Simulation summary

| Crystal | Space group | Case | Method | Remark | Result |
|---|---|---|---|---|---|
| TiSn2S6 | C2/m | - | PBE+D3(BJ) | doubtful: the gap is so narrow that the bands may be crossed or inverted | calculated energy band gap 0.12 eV |
| BaAg2TiSe4 (010) | I222 | 3.7 Å thick film | DFT-PBEsol | - | ⟨dNN⟩ 2.536 Å; film thickness measured between the outermost atomic centers 2.761 Å; separation of the closest pair of atoms 2.421 Å |
| Nb2Cr2CN | P4mm | W substituting for Nb (next to 4 C and 1 N), 1 in 8 | DFT-PBEsol | - | substitution energy 1.03 eV |
| ordered W0.5Mo0.5Te2 | Pmma | 2D form, 3-layer | vdW-DF | - | conduction band minimum below the vacuum level 3.95 eV |
| HfMoN2 | P-6m2 | neutral Hf-on-Mo antisite, 36-atom cell, from the pure elements | SevenNet-l3i5 (machine-learned potential) | - | formation enthalpy -3.01 eV |
| Ba3Sr | Fm-3m | neutral Sr vacancy, 32-atom cell, Ba-rich | PET-OMat-S (machine-learned potential) | - | formation enthalpy 0.84 eV |
| Ti2GeSi3 | C2 | neutral Si vacancy (next to 2 Ge, 3 Si and 5 Ti), 36-atom cell | DFT-PBEsol | - | density of states within about 0.4 eV of the Fermi energy 0.456 states/eV per atom |
| zinc-blende MgSe | F-43m | (110) surface, 16.8 Å film | DFT (LDA) | doubtful: it includes the strain energy of another functional's geometry | γ_surf 0.57 J m⁻² |